Simulation summary

We ran r²SCAN+rVV10 with HSE06 band edges on Fm-3m YP(100) on Fm-3m MnSe(100) (remark: this method failed a lab check: a barrier's change between two metals on one substrate) and found that its electron barrier is 1.95 eV and its hole barrier is 0.25 eV.

We ran r²SCAN+rVV10 with HSE06 band edges on monolayer PdS2 on Ca2N (remark: the sheet didn't stay whole; this method failed a lab check: a barrier's change between two contacts, against spectra) and found that its electron barrier is 0.695 eV and its hole barrier is 1.542 eV.

When Rh2Si on BAs(001) is calculated with r²SCAN with HSE06 band edges (remark: this method failed a lab check: a barrier's change between two contacts on one III–V crystal; this method failed a lab check: a barrier's change between two nitrides or other such compounds on Si or Ge), the electron barrier is 1.52 eV and the hole barrier is 0.24 eV.

When Si (001) covered by CoSi, with interfacial Se is calculated with r²SCAN with HSE06 band edges (remark: this method failed its lab check), the electron barrier is 0.43 eV and the hole barrier is 0.69 eV.

We ran r²SCAN with HSE06 band edges on TaTe2 on c-BN(110) (remark: this method failed its lab check) and found that its electron barrier is 2.73 eV and its hole barrier is 3.05 eV.

When Au (001) on BaO-ended BaZrO3 (001) (cubic perovskite structure) is calculated with r²SCAN+rVV10 with HSE06 band edges, the electron barrier is 2.34 eV.

We ran r²SCAN with HSE06 band edges on GaN (000-1) covered by V3Ir (remark: this method failed its lab check) and found that its electron barrier is 0.95 eV and its hole barrier is 2.20 eV.

We ran r²SCAN+rVV10 with HSE06 band edges on a cubic YIr2 (100)/orthorhombic AlGaN2 (100) [wurtzite (11-20)] stack (remark: this method failed a lab check: a barrier's change between two metals on one substrate) and found that its electron barrier is 2.12 eV and its hole barrier is 2.27 eV.